Calculated properties

| compound | space group | system | method | remark | result |
|---|---|---|---|---|---|
| zircon-type ZrSiO4 | - | F-on-O substitution neighboring an Al-on-Si substitution (F_O–Al_Si), lowest-energy structure taken separately for each charge | HSEsol | the supercell may bias an open shell's anisotropy; not checked against measurements | biaxial strain coefficient of the formation energy ((001) plane, tensile strain positive) in charge state +1, Fermi energy at the valence-band maximum -42 meV/%; dE_f/dε for uniaxial stress ∥ [100] (ε > 0 in tension, q = +1, EF = E_VBM, min. over orientations) -22 meV/%; formation energy change per unit tensile strain under [100] uniaxial stress, highest value over orientations, q = +1, EF at the valence band maximum -18 meV/% |
| quartz (SiO2) | P3221, trigonal | H in an interstitial position neighboring an Al-on-Si substitution (H_i–Al_Si), lowest-energy structure taken separately for each charge | HSEsol | the supercell may bias an open shell's anisotropy; not checked against measurements | biaxial strain coefficient of the formation energy ((001) plane, tensile strain positive) in charge state +1, Fermi energy at the valence-band maximum -58 meV/%; dE_f/dε for uniaxial stress ∥ [100] (ε > 0 in tension, q = +1, EF = E_VBM, min. over orientations) -52 meV/%; formation energy change per unit tensile strain under [100] uniaxial stress, highest value over orientations, q = +1, EF at the valence band maximum 8 meV/% |
| monoclinic HfO2 | - | Nb-on-Hf substitution neighboring a La-on-Hf substitution (Nb_Hf–La_Hf), lowest-energy structure taken separately for each charge | r²SCAN | the supercell may bias an open shell's anisotropy; not checked against measurements | biaxial strain coefficient of the formation energy ((001) plane, tensile strain positive) in charge state -1, Fermi energy at the valence-band maximum -266 meV/%; first derivative of the defect formation energy with respect to tensile strain, [100] uniaxial stress, q = -1, Fermi level pinned at the top of the valence band -117 meV/% |
| alpha-Al2O3 | - | Rh in an interstitial position (Rh_i), lowest-energy structure taken separately for each charge | HSE | the supercell may bias an open shell's anisotropy; not checked against measurements | biaxial strain coefficient of the formation energy ((001) plane, tensile strain positive) in charge state +2, Fermi energy at the valence-band maximum -143 meV/%; dE_f/dε for uniaxial stress ∥ [100] (ε > 0 in tension, q = +2, EF = E_VBM, min. over orientations) -77 meV/%; formation energy change per unit tensile strain under [100] uniaxial stress, highest value over orientations, q = +2, EF at the valence band maximum -36 meV/% |